Formula & Space group & Case & Functional & Result & experiment \\
\hline
pyrite-type GeO₂ & - & on the lattice of RuO2 & PBEsol & Hill-averaged shear modulus G_H 119.6 GPa; modulus of elasticity (Hill average) 294.4 GPa; elastic tensor component C11 337.6 GPa; elastic tensor component C12 104.4 GPa; elastic tensor component C44 121.6 GPa & unstrained GeO2 (amorphous, vitreous): Young's modulus = 45 GPa (77 K); unstrained GeO2 (rutile, P42/mnm): shear modulus = 150.9 GPa (293 K, Hill average of single-crystal elastic constants, ultrasonic pulse) \\
NiAg₂In & P3m1, No. 156 & - & PET-OMat-S (machine-learned potential) & Hill-averaged shear modulus G_H 25.95 GPa; modulus of elasticity (Hill average) 70.33 GPa; elastic tensor component C11 95.59 GPa; elastic tensor component C12 60.93 GPa; elastic tensor component C13 70.77 GPa; elastic tensor component C33 158.4 GPa & - \\
YAl4N5 & I4/m & - & PET-OMAD-S+D3(BJ) (machine-learned potential) & Hill-averaged shear modulus G_H 154.8 GPa; modulus of elasticity (Hill average) 379.3 GPa; elastic tensor component C11 483.7 GPa; elastic tensor component C12 139.9 GPa; elastic tensor component C13 121.6 GPa; elastic tensor component C33 357.4 GPa & - \\
CoPtIr₂Si₄ & Pm, No. 6 & - & PET-OMat-S (machine-learned potential) & Hill-averaged shear modulus G_H 87.14 GPa; modulus of elasticity (Hill average) 227.4 GPa; Poisson's ratio (Voigt–Reuss–Hill average) 0.305; polycrystalline longitudinal sound velocity 5.309 km/s; transverse elastic wave velocity in the polycrystal 2.811 km/s; Debye characteristic temperature from elastic data 386.9 K & - \\
Pd₃Cu & Cmmm, No. 65 & - & PET-OMat-S (machine-learned potential) & Hill-averaged shear modulus G_H 47.45 GPa; modulus of elasticity (Hill average) 129.6 GPa; Poisson's ratio (Voigt–Reuss–Hill average) 0.366; polycrystalline longitudinal sound velocity 4.527 km/s; transverse elastic wave velocity in the polycrystal 2.083 km/s; Debye characteristic temperature from elastic data 286.4 K & - \\
Sn₃CGe₂ & P3m1, No. 156 & - & PET-OMat-S (machine-learned potential) & Hill-averaged shear modulus G_H 27.87 GPa; modulus of elasticity (Hill average) 71.09 GPa; elastic tensor component C11 87.44 GPa; elastic tensor component C12 35.59 GPa; elastic tensor component C13 28.91 GPa; elastic tensor component C33 114.8 GPa & - \\
La₂Co₃Cu₃ & Pmmm, No. 47 & - & PET-OMat-S (machine-learned potential) & Hill-averaged shear modulus G_H 33.49 GPa; modulus of elasticity (Hill average) 89.21 GPa; Poisson's ratio (Voigt–Reuss–Hill average) 0.332; polycrystalline longitudinal sound velocity 3.985 km/s; transverse elastic wave velocity in the polycrystal 1.999 km/s; Debye characteristic temperature from elastic data 265.0 K & - \\
GeHfO₄ & F4̄3m, No. 216 & - & PBE+U & Hill-averaged shear modulus G_H 18.19 GPa; modulus of elasticity (Hill average) 51.26 GPa; elastic tensor component C11 109.8 GPa; elastic tensor component C12 86.00 GPa; elastic tensor component C44 24.19 GPa & - \\
ScHfFe₄ & F4̄3m, No. 216 & - & PET-OMat-S (machine-learned potential) & Hill-averaged shear modulus G_H 69.00 GPa; modulus of elasticity (Hill average) 171.5 GPa; elastic tensor component C11 188.8 GPa; elastic tensor component C12 72.38 GPa; elastic tensor component C44 77.32 GPa & - \\
Ca₃ZnO₄ & Pm3̄m, No. 221 & - & rigid-ion Morse (force field) & Hill-averaged shear modulus G_H 70.61 GPa; modulus of elasticity (Hill average) 178.3 GPa; elastic tensor component C11 269.7 GPa; elastic tensor component C12 52.59 GPa; elastic tensor component C44 52.58 GPa; Poisson's ratio (Voigt–Reuss–Hill average) 0.262 & - \\
Ge₃C & Cm, No. 8 & - & GFN1-xTB (tight binding) & Hill-averaged shear modulus G_H 40.03 GPa; modulus of elasticity (Hill average) 105.0 GPa & - \\
RuNiAl₂ & P4/mmm, No. 123 & - & MACE-MPA-0 (machine-learned potential) & Hill-averaged shear modulus G_H 102.1 GPa; modulus of elasticity (Hill average) 256.7 GPa; elastic tensor component C11 312.0 GPa; elastic tensor component C12 128.5 GPa; elastic tensor component C13 101.3 GPa; elastic tensor component C33 299.1 GPa & - \\